First-principles data

[a collision-limit estimate on r2SCAN-D4//PBE0-D3(BJ)] the gas-phase reaction ScCl2(NiPr2) → ScCl2 + NiPr2 (remark: not checked against measurements): upper limit of log10 k∞ (k∞ in s⁻¹) at 200 °C = -21.0, upper limit of log10 k∞ (k∞ in s⁻¹) at 300 °C = -13.9, upper limit of log10 k∞ (k∞ in s⁻¹) at 400 °C = -8.9
[a collision-limit estimate on r2SCAN-D4//PBE0-D3(BJ)] gas-phase reaction Ru(CO)4(PEt3) → Ru(CO)4 + PEt3 (remark: not checked against measurements): upper limit of log10 k∞ (k∞ in s⁻¹) at 200 °C = -3.0, upper limit of log10 k∞ (k∞ in s⁻¹) at 300 °C = 1.0, upper limit of log10 k∞ (k∞ in s⁻¹) at 400 °C = 3.8
[a collision-limit estimate on r2SCAN-D4//PBE0-D3(BJ)] gas-phase reaction Cu(acac)(vtms) → Cu(acac) + SiMe3(vinyl), acac: acetylacetonato, vtms: vinyltrimethylsilane (remark: not checked against measurements): upper limit of log10 k∞ (k∞ in s⁻¹) at 200 °C = -3.6, upper limit of log10 k∞ (k∞ in s⁻¹) at 300 °C = 0.5, upper limit of log10 k∞ (k∞ in s⁻¹) at 400 °C = 3.3
[a collision-limit estimate on r2SCAN-D4//PBE0-D3(BJ)] gas-phase reaction Ti(OMe)4(NHMe2) → Ti(OMe)4 + HNMe2 (remark: not checked against measurements; at the collision or kT/h limit): upper limit of log10 k∞ (k∞ in s⁻¹) at 300 °C = 13.1
[a collision-limit estimate on ωB97M-V//PBE0-D3(BJ)] gas-phase reaction SeMe2 → SeMe + Me (remark: not checked against measurements): upper limit of log10 k∞ (k∞ in s⁻¹) at 200 °C = -10.5, upper limit of log10 k∞ (k∞ in s⁻¹) at 300 °C = -5.6, upper limit of log10 k∞ (k∞ in s⁻¹) at 400 °C = -2.1
[a collision-limit estimate on r2SCAN-D4//PBE0-D3(BJ)] gas-phase reaction Ru(acac)2(cod) → Ru(acac)(cod) + acac, acac: acetylacetonato, cod: 1,5-cyclooctadiene (remark: not checked against measurements): upper limit of log10 k∞ (k∞ in s⁻¹) at 200 °C = -9.6, upper limit of log10 k∞ (k∞ in s⁻¹) at 300 °C = -4.1, upper limit of log10 k∞ (k∞ in s⁻¹) at 400 °C = -0.1
[a collision-limit estimate on CCSD(T)//PBE0-D3(BJ)] gas-phase reaction Zr(NiPr2)(OMe)3 → Zr(OMe)3 + NiPr2 (remark: not checked against measurements): upper limit of log10 k∞ (k∞ in s⁻¹) at 200 °C = -19.7, upper limit of log10 k∞ (k∞ in s⁻¹) at 300 °C = -12.7, upper limit of log10 k∞ (k∞ in s⁻¹) at 400 °C = -7.8
[a collision-limit estimate on CCSD(T)//PBE0-D3(BJ)] gas-phase reaction [InH2Me]2 → 2 InH2Me (remark: not checked against measurements): upper limit of log10 k∞ (k∞ in s⁻¹) at 200 °C = 7.5, upper limit of log10 k∞ (k∞ in s⁻¹) at 300 °C = 9.4, upper limit of log10 k∞ (k∞ in s⁻¹) at 400 °C = 10.8